Simulation summary

C18H32Cl2N2O4 [P-1]
functional: r2SCAN+rVV10
elastic constant C45: -1.1 GPa
elastic constant C46: 2.5 GPa
elastic constant C56: -0.2 GPa

SnAgY [No. 189]
functional: DFT (r2SCAN)
elastic constant C11: 125 GPa
elastic constant C12: 43.0 GPa
elastic constant C13: 60.7 GPa
elastic constant C33: 129 GPa
elastic constant C44: 55.7 GPa

FeRh2Ir8 [C2/m]
functional: DFT (r2SCAN)
elastic constant C44: 233 GPa
elastic constant C55: 163 GPa
elastic constant C66: 233 GPa
elastic constant C15: -31.4 GPa
elastic constant C25: -1.2 GPa
elastic constant C35: 34.9 GPa

CuRh₂Sr₂Ge₃ [No. 38]
functional: DFT (r2SCAN)
elastic constant C44: 53.0 GPa
elastic constant C55: 49.3 GPa
elastic constant C66: 61.9 GPa

ScMg6Ag [P4/mmm]
functional: DFT (r2SCAN)
elastic constant C11: 93.7 GPa
elastic constant C12: 12.6 GPa
elastic constant C13: 40.5 GPa
elastic constant C33: 57.2 GPa
elastic constant C44: 49.8 GPa
elastic constant C66: 20.0 GPa

LaYRu2Si2 [P4mm]
functional: DFT (r2SCAN)
elastic constant C11: 205 GPa
elastic constant C12: 70.2 GPa
elastic constant C13: 52.6 GPa
elastic constant C33: 88.7 GPa
elastic constant C44: 34.4 GPa
elastic constant C66: 104 GPa

C12H4N2S2 [P-1]
functional: r2SCAN+rVV10
elastic constant C11: 19.1 GPa
elastic constant C12: 9.3 GPa
elastic constant C13: 4.4 GPa
elastic constant C22: 23.5 GPa
elastic constant C23: 4.6 GPa
elastic constant C33: 41.6 GPa

MnScInTe3 [Cmcm]
functional: r2SCAN+rVV10
elastic constant C11: 58.9 GPa
elastic constant C12: 20.3 GPa
elastic constant C13: 15.3 GPa
elastic constant C22: 37.7 GPa
elastic constant C23: 15.9 GPa
elastic constant C33: 67.4 GPa

RhTe₅ [No. 65]
functional: r2SCAN+rVV10
remark: elastically unstable
elastic constant C44: -5.9 GPa
elastic constant C55: 13.7 GPa
elastic constant C66: 23.9 GPa

Ir₂Ca₂Si₂C [No. 12]
functional: DFT (r2SCAN)
elastic constant C44: 56.7 GPa
elastic constant C55: 63.1 GPa
elastic constant C66: 79.8 GPa
elastic constant C15: -11.5 GPa
elastic constant C25: 6.9 GPa
elastic constant C35: 20.9 GPa

ScBa₂Cl₇ [No. 4]
functional: r2SCAN+rVV10
elastic constant C46: 1.2 GPa

Zn₈AgMg₃ [No. 156]
functional: DFT (r2SCAN)
elastic constant C11: 158 GPa
elastic constant C12: 50.6 GPa
elastic constant C13: 39.6 GPa
elastic constant C33: 154 GPa
elastic constant C44: 32.5 GPa
elastic constant C14: -4.9 GPa

Fe₂TlBr₈ [No. 12]
functional: r2SCAN+U+rVV10
elastic constant C44: 3.7 GPa
elastic constant C55: 4.4 GPa
elastic constant C66: 5.1 GPa
elastic constant C15: -3.6 GPa
elastic constant C25: 0.1 GPa
elastic constant C35: 2.0 GPa

Pt₃RuY₂Si₄ [No. 115]
functional: DFT (r2SCAN)
elastic constant C11: 276 GPa
elastic constant C12: 115 GPa
elastic constant C13: 132 GPa
elastic constant C33: 261 GPa
elastic constant C44: 78.0 GPa
elastic constant C66: 88.0 GPa

Sr11Ru4O24 [I41/a]
functional: DFT (r2SCAN)
elastic constant C16: 2.7 GPa

Ga₅Pt₄Y₂ [No. 69]
functional: DFT (r2SCAN)
elastic constant C11: 219 GPa
elastic constant C12: 89.6 GPa
elastic constant C13: 107 GPa
elastic constant C22: 186 GPa
elastic constant C23: 111 GPa
elastic constant C33: 233 GPa